Compound; Space group; Method; Remark; Energy of mixing from ScVO4 and LuVO4 in the I41/a structure [meV/atom]
LuScV2O8; I-4; LAK; doubtful: it includes the strain energy of another functional's geometry; 5.536